First-principles data

DD-PBE0 on HSE06 geometries gives Mg on In's site in bixbyite In2O3 in Ia-3 (charge 0, spin 1/2, on the In site with 6 O at a mean 2.19 Å, about C2 symmetry, nucleus: In with 6 O at 2.12 to 2.24 Å, 4.45 Å from the atom with the most spin, mean of 2 alike) (remark: a lower, rearranged state exists; the isotropic part lacks core polarization) an isotropic ¹¹⁵In hyperfine coupling a of -8.38 MHz and an axial ¹¹⁵In hyperfine coupling b (A∥ = a + 2b) of 0.18 MHz. RPBE//rev-vdW-DF2 predicts that the reaction Ru(MeCp)2(g) + 5 H2(g) → Ru(s) + 6 C2H4(g) (remark: this method missed its lab check, putting depositions too far uphill) has an electronic reaction energy of 0.23 eV, a reaction free energy with each gas at 1 bar (200 °C) of -0.16 eV, a reaction free energy with each gas at 1 bar (300 °C) of -0.37 eV and a reaction free energy with each gas at 1 bar (400 °C) of -0.55 eV. PBEsol + Landauer transport gives Mn at the Σ27 (115)[1-10] symmetric tilt grain boundary in fcc Cu (dopant on Cu site, 1.0 dopant atoms/nm²) (remark: the same calculation in r2SCAN missed its lab check on pure metals' clean boundaries; may depend on the cell's size; what a magnetic solute adds depends strongly on the functional; may not be converged; the boundary changed form in its last relaxation) a specific resistance added to the clean boundary's of 0.038 fΩ m², a specific resistance of 0.160 fΩ m², a mean electron reflection probability of 15.3 % and a Landauer conductance per area of 0.9591 ×10¹⁵ S/m². PBEsol gives Cu grown pseudomorphically on W(100) (remark: the same calculation in r2SCAN+rVV10 missed its lab check on wetting) an energy per atom to add monolayer 1 from the unstrained bulk metal (negative if it wets) of -0.51 eV, an energy per atom to add monolayer 2 from the unstrained bulk metal of -0.22 eV, an energy per atom to add monolayer 3 from the unstrained bulk metal of 0.24 eV, a change in surface energy from the first monolayer, against the bulk metal of -0.82 J/m², a binding energy per atom of the first monolayer against free atoms (positive if bound) of 4.58 eV and an energy per atom to bury the first monolayer under the substrate's top layer of 1.59 eV. PBEsol predicts that magnesium and hafnium co-doped zinc blende Al$_{0.67}$Sc$_{0.33}$N, 8.33 at.% Mg and 8.33 at.% Hf on the cation sublattice (fully relaxed Al$_{24}$Sc$_{16}$Hf$_{4}$Mg$_{4}$N$_{48}$ supercell, one special quasi-random structure) (remark: the same calculation in HSE06 missed its lab check) has a computed band gap (counting any defect levels) of 2.1 eV. HSE06 predicts that C on O's site next to a vacancy of O in monoclinic HfO2 in P21/c (charge -1, spin 1/2, on the O site with 4 Hf at a mean 2.20 Å and the O site with 3 Hf at a mean 2.08 Å, about C1 symmetry, nucleus: O with 3 Hf at 2.05 to 2.14 Å, 3.61 Å from the atom with the most spin) has an isotropic ¹⁷O hyperfine coupling a of -10.9 MHz, an axial ¹⁷O hyperfine coupling b (A∥ = a + 2b) of -2.70 MHz, a quadrupole coupling eQVzz/h of ¹⁷O of 0.84 MHz, a field-gradient asymmetry η of 0.55, a net spin on the atom (in its Voronoi cell) of 0.041 electrons and a net s spin on the atom (in its PAW sphere) of 0.001 electrons. r2SCAN gives an O atom (bonded to 1 In, 1 Ga and 2 Zn; 3.95 Å from the defect) at interstitial H (charge -1; as a hydroxyl; nearest metals Ga at 2.3 Å, Zn at 2.4 Å, Zn at 2.5 Å, Zn at 2.6 Å and Zn at 2.6 Å) in a-In–Ga–Zn–O with cation ratio In:Ga:Zn = 1:3:6 (remark: such values missed their lab check; a learned potential made the glass; metals trap two of the electrons, and in HSE06 such forms are almost never as stable as charge +1; includes a lasting rearrangement of the glass) a quadrupole coupling C_Q of ¹⁷O of -2.64 MHz and a field-gradient asymmetry η of 0.87. r2SCAN gives sodium at the zinc position next to silicon at the zinc position in wurtzite zinc oxide in P6$_{3}$mc, no. 186 (charge +1, atom: Si with 4 O at 1.63 to 1.67 Å, part of the defect) a Bader charge of Si (ground state) of 3.19 e.